PBEsol on r2SCAN geometries run on ruthenium monosilicide [Pm-3m, cubic], Li diffusion by exchange with a vacancy, substitutional on the Ru site, paired with V_Ru (remark: not checked against measurements; an upper bound; sensitive to the numerical settings; activation energies built on it missed their lab check) finished: barrier to long-range 3D migration = 3.82 eV, energy of the highest solute–vacancy exchange transition state above the lowest-energy solute–vacancy pair = 1.76 eV
r2SCAN meta-GGA run on vanadium nitride [P-6m2, hexagonal], Nb diffusion by exchange with a vacancy, on the V sublattice, in a pair with one V vacancy (remark: not checked against measurements; activation energies built on it missed their lab check) finished: activation energy for migration within the (001) plane = 2.91 eV, Em (3D), upper bound = 3.49 eV, energy of the highest solute–vacancy exchange transition state above the lowest-energy solute–vacancy pair = 2.91 eV
PBEsol on r2SCAN geometries run on molybdenum phosphide [P-6m2, hexagonal], Nb diffusion by exchange with a vacancy, substitutional on the Mo site, paired with V_Mo (remark: not checked against measurements; a structure wasn't relaxed in its final electronic state; activation energies built on it missed their lab check) finished: activation energy for migration within the (001) plane = 4.20 eV, Em (3D), upper bound = 5.72 eV, energy of the highest solute–vacancy exchange transition state above the lowest-energy solute–vacancy pair = 3.99 eV
RPBE on r2SCAN geometries run on titanium monosilicide [Pnma, orthorhombic], K diffusion by exchange with a vacancy, on the Si site, paired with a V_Si, axes b < c < a (remark: not checked against measurements; an upper bound; activation energies built on it missed their lab check) finished: Em along [010] = 2.21 eV, upper bound on the migration barrier within the (100) plane = 4.07 eV, Em (3D), upper bound = 4.26 eV, energy of the highest solute–vacancy exchange transition state above the lowest-energy solute–vacancy pair = 2.19 eV
optB86b-vdW on r2SCAN geometries run on RhAl [Pm-3m], Nb migration by the vacancy mechanism, on Rh's site, paired with a vacancy of Rh (remark: not checked against measurements; an upper bound; activation energies built on it missed their lab check) finished: barrier to long-range 3D migration = 3.37 eV, energy of the highest solute–vacancy exchange transition state above the lowest-energy solute–vacancy pair = 2.58 eV
r2SCAN meta-GGA run on Si adatom on Ni/Si-terminated δ-Ni2Si(101), bulk-terminated, minimum-surface-energy termination (remark: this method missed its lab check on pure metals' adatoms) finished: Em (∥ [010]) = 0.78 eV, diffusion activation energy Q = E_f + Em along [010], stoichiometric crystal at 300 °C = 1.04 eV
r2SCAN meta-GGA run on diffusion of the pair of substitutional C and a vacancy on Si sites along the (131) twin boundary in C54 TiSi2, cell setting with a < b < c (remark: not checked against measurements) finished: activation energy for migration along [10-1] = 1.42 eV, activation energy for in-plane migration normal to [10-1] = 1.93 eV, lowest activation energy for migration along the boundary minus that in the bulk = 0.08 eV, migration barrier in the easiest direction minus the bulk's, plus the segregation energy = -1.58 eV
optB86b-vdW on r2SCAN geometries run on tantalum carbide [Fm-3m, cubic], La diffusion by exchange with a vacancy, substitutional on the Ta site, paired with V_Ta (remark: not checked against measurements; activation energies built on it missed their lab check) finished: barrier to long-range 3D migration = 4.96 eV, energy of the highest solute–vacancy exchange transition state above the lowest-energy solute–vacancy pair = 2.99 eV
HSE06 hybrid DFT run on θ-alumina [C2/m, monoclinic], migration of the Pd interstitial, path: the lowest for long-range travel along one line, charge +2 (remark: not checked against measurements) finished: diffusion energy barrier = 1.14 eV
r2SCAN meta-GGA run on diffusion of the pair of substitutional W and a vacancy on Al sites along the coincidence interface of Al3Sc(111) with O-terminated α-quartz SiO2(0001), periodic interface cell with 3:4 surface cells, 30° between the lattices, SiO2 strain 1.7% × 1.7% (remark: this method missed its lab check; an idealized interface; the defect's lowest form includes an antisite, and might come apart; a lower structure may exist) finished: activation energy for migration along [10-1] = 3.95 eV, activation energy for migration along [-12-1] = 3.95 eV, lowest activation energy for migration along the boundary minus that in the bulk = 1.61 eV, migration barrier in the easiest direction minus the bulk's, plus the segregation energy = -0.93 eV
RPBE on r2SCAN geometries run on zirconium diboride [P6/mmm, hexagonal], Pt diffusion by exchange with a vacancy, substitutional on the Zr site, paired with V_Zr (remark: not checked against measurements; an upper bound; activation energies built on it missed their lab check) finished: activation energy for migration within the (001) plane = 4.39 eV, energy of the highest solute–vacancy exchange transition state above the lowest-energy solute–vacancy pair = 1.11 eV
r2SCAN meta-GGA run on niobium nitride [P-6m2, hexagonal], Ta diffusion by exchange with a vacancy, substitutional on the Nb site, paired with V_Nb (remark: not checked against measurements; activation energies built on it missed their lab check) finished: Em along [001] = 3.17 eV, Em (3D), upper bound = 3.44 eV, energy of the highest solute–vacancy exchange transition state above the lowest-energy solute–vacancy pair = 2.27 eV
HSE06 on r2SCAN geometries run on hafnium diboride [P6/mmm, hexagonal], Ag diffusion by exchange with a vacancy, substitutional on the Hf site, paired with V_Hf (remark: not checked against measurements; a hybrid on so coarse a k-mesh is unreliable in a metal; activation energies built on it missed their lab check) finished: activation energy for migration within the (001) plane = 5.22 eV
r2SCAN meta-GGA run on diffusion of the interstitial N along the coincidence interface of RuAl(110) with Ti-terminated TiN(111), periodic interface cell with 13:21 surface cells, 11.3° between the lattices, TiN strain 1.7% × -1.2% (remark: this method missed its lab check; an idealized interface) finished: activation energy for migration along [001] = 2.31 eV, activation energy for migration along [1-10] = 2.31 eV, lowest activation energy for migration along the boundary minus that in the bulk = 0.34 eV, migration barrier in the easiest direction minus the bulk's, plus the segregation energy = -1.96 eV
RPBE on r2SCAN geometries run on palladium silicide [P-62m, hexagonal], Y diffusion by exchange with a vacancy, substitutional on the Pd site, paired with V_Pd (remark: not checked against measurements; activation energies built on it missed their lab check) finished: activation energy for migration within the (001) plane = 0.97 eV, Em (3D), upper bound = 2.02 eV, energy of the highest solute–vacancy exchange transition state above the lowest-energy solute–vacancy pair = 0.56 eV
optB86b-vdW on r2SCAN geometries run on titanium diboride [P6/mmm, hexagonal], Nb diffusion by exchange with a vacancy, substitutional on the Ti site, paired with V_Ti (remark: not checked against measurements; activation energies built on it missed their lab check) finished: activation energy for migration within the (001) plane = 7.20 eV, Em (3D), upper bound = 10.42 eV, energy of the highest solute–vacancy exchange transition state above the lowest-energy solute–vacancy pair = 7.20 eV
RPBE run on diffusion of the interstitial Cu along the Σ11 (113)[1-10] symmetric tilt grain boundary in rock-salt TiN (remark: not checked against measurements) finished: activation energy for migration along [1-10] = 0.66 eV
PBEsol on r2SCAN geometries run on MoN [Pnma], Mg migration by the vacancy mechanism, on Mo's site, paired with a vacancy of Mo, axes b < c < a (remark: not checked against measurements; the perfect host can distort, which makes this less sure; a structure wasn't relaxed in its final electronic state; activation energies built on it missed their lab check) finished: Em along [010] = 3.23 eV, upper bound on the migration barrier within the (100) plane = 3.40 eV, Em (3D), upper bound = 3.81 eV, energy of the highest solute–vacancy exchange transition state above the lowest-energy solute–vacancy pair = 1.54 eV
GGA-PBEsol run on cubic boron arsenide [F-43m, cubic], migration of the Ti interstitial, path: the lowest for long-range travel, charge 0 (remark: not checked against measurements) finished: diffusion energy barrier = 3.05 eV, ΔVm (> 0 if the migration barrier rises under compression) = 7.0 Å3, dE_m/dε for in-plane biaxial strain, (001) plane (ε > 0 in tension, min. over orientations) = -121 meV/%, rate of change of the diffusion barrier with equibiaxial tensile strain in the (001) plane, highest value over orientations = -74 meV/%, minimum strain derivative of the migration barrier over orientations, uniaxial stress along [110] (tensile strain positive) = -157 meV/%, highest change in migration barrier per unit tensile strain over all orientations, uniaxial stress along [110] = 75 meV/%
optB86b-vdW on r2SCAN geometries run on divanadium nitride [P-31m, trigonal], migration of the Ag interstitial (remark: not checked against measurements) finished: activation energy for migration within the (001) plane = 1.57 eV, barrier to long-range 3D migration = 3.04 eV, solution energy at the highest saddle point, relative to bulk Ag = 8.25 eV
GGA-PBEsol run on diffusion of the pair of substitutional As and a vacancy on Si sites along the Σ11 (113)[1-10] symmetric tilt grain boundary in fluorite NiSi2 (remark: not checked against measurements) finished: activation energy for migration along [1-10] = 1.54 eV, activation energy for migration along [33-2] = 2.19 eV, lowest activation energy for migration along the boundary minus that in the bulk = 0.21 eV, migration barrier in the easiest direction minus the bulk's, plus the segregation energy = -0.70 eV
RPBE on r2SCAN geometries run on zirconium disilicide [Cmcm, orthorhombic], migration of the Mg interstitial, axis convention c < a < b (remark: not checked against measurements) finished: activation energy for migration within the (010) plane = 1.13 eV, barrier to long-range 3D migration = 1.72 eV, solution energy at the highest saddle point, relative to bulk Mg = 4.39 eV
PBEsol on r2SCAN geometries run on Ta2N [P-31m], Ge migration by the vacancy mechanism, on Ta's site, paired with a vacancy of Ta (remark: not checked against measurements; activation energies built on it missed their lab check) finished: Em along [001] = 3.84 eV, Em (3D), upper bound = 3.84 eV, energy of the highest solute–vacancy exchange transition state above the lowest-energy solute–vacancy pair = 3.84 eV
r2SCAN meta-GGA run on diffusion of the pair of substitutional Ag and a vacancy on Al sites in bulk CsCl-type IrAl (remark: not checked against measurements) finished: energy barrier for migration = 2.81 eV
RPBE on r2SCAN geometries run on NbSi2 [P6222], Ru migration by the interstitial mechanism (remark: not checked against measurements) finished: Em along [001] = 1.72 eV, barrier to long-range 3D migration = 1.81 eV, solution energy at the highest saddle point, relative to bulk Ru = 4.08 eV
r2SCAN meta-GGA run on Hf [P63/mmc], Ni migration by the interstitial mechanism (remark: not checked against measurements; a lower path may be missing; activation energies built on it missed their lab check) finished: Em along [001] = 0.27 eV, Em (3D), upper bound = 0.40 eV
r2SCAN+rVV10 run on diffusion of the interstitial O along the coincidence interface of NiAl(110) with two sheets of graphene, matched at 9:20 surface cells, rotated by 30°, graphene strained by 0.8% and -1.2% (remark: the same calculation in r2SCAN missed its lab check; an idealized interface) finished: activation energy for migration along [001] = 0.97 eV, activation energy for migration along [1-10] = 0.96 eV, lowest activation energy for migration along the boundary minus that in the bulk = 0.90 eV, migration barrier in the easiest direction minus the bulk's, plus the segregation energy = -1.73 eV
GGA-PBEsol run on α-quartz germanium dioxide, migration of the C_O–Vac_O pair, path: the lowest for long-range travel, charge 0 (remark: not checked against measurements) finished: diffusion energy barrier = 2.07 eV
PBEsol on r2SCAN geometries run on nickel monoaluminide [Pm-3m, cubic], Cd diffusion by exchange with a vacancy, substitutional on the Al site, paired with V_Al (remark: not checked against measurements; an upper bound; activation energies built on it missed their lab check) finished: barrier to long-range 3D migration = 2.16 eV, energy of the highest solute–vacancy exchange transition state above the lowest-energy solute–vacancy pair = 1.85 eV
RPBE on r2SCAN geometries run on cobalt disilicide [Fm-3m, cubic], migration of the Be interstitial (remark: not checked against measurements) finished: barrier to long-range 3D migration = 2.11 eV, solution energy at the highest saddle point, relative to bulk Be = 2.76 eV
RPBE on r2SCAN geometries run on niobium [Im-3m, cubic], migration of the Pd interstitial (remark: not checked against measurements; activation energies built on it missed their lab check) finished: barrier to long-range 3D migration = 0.20 eV
RPBE on r2SCAN geometries run on tantalum nitride [P-6m2, hexagonal], Ga diffusion by exchange with a vacancy, substitutional on the N site, paired with V_N (remark: not checked against measurements; activation energies built on it missed their lab check) finished: activation energy for migration within the (001) plane = 3.76 eV, Em (3D), upper bound = 5.49 eV, energy of the highest solute–vacancy exchange transition state above the lowest-energy solute–vacancy pair = 2.24 eV